Calculated properties

Task: estimate the ωB97M-V//r²SCAN+rVV10 with a CCSD(T) cluster correction result for the reaction AsH3(g) + H* → AsH2* + H2(g) (exchange with a surface group; the two bonds swap partners) at a surface Sn atom next to Ge on (2×1) phase of H-covered Ge(001) (surface supercell of 2.56 nm²) (remark: not checked against measurements).
Answer: activation energy with respect to the adsorbed reactant 1.89 eV, ETS relative to separated reactants 1.64 eV, barrier for the back reaction of the adsorbed products 2.36 eV and overall energy barrier including desorption (largest rise from any state to a later one) 1.89 eV